tetragonal Ti4Pt4SnSi3 [No. 121] | PBEsol (remark: doubtful) | static dielectric constant: 24
SnO2 [Ibam] | r2SCAN | static dielectric constant: 9; vs expt.: SnO2 (P42/mnm): static permittivity = 9 (ceramic)
trigonal CsCdYF6 [No. 149] | PBEsol | static dielectric constant: 6
CuBC4N4 [P-43m] | PBEsol | static dielectric constant: 3
monoclinic Ca2Zn4S2TeSe3 [No. 5] | PBEsol (remark: doubtful) | static dielectric constant: 10
Sr2SSe [P4/mmm] | r2SCAN | static dielectric constant: 11
orthorhombic RbSc2Cl7 [No. 65], biaxial ε∥ = +1.5%, (001) plane | r2SCAN+D3(BJ) | static dielectric constant: 15
monoclinic Ag2Pb2BrCl5 [No. 8] | PBEsol | static dielectric constant: 14